DFT results

tetragonal neodymium yttrium gallium antimonide NdYGa₄Sb₂ in P4/mmm, (1+1) SL | MS1 | calculated electronic band gap 0.00 eV